Simulation summary

Calculations on VMo2CrN4 in P-6m2 with r2SCAN+rVV10 yield an electronic DOS in a window of about ±0.4 eV centered on the Fermi energy of 0.465 states/eV per atom.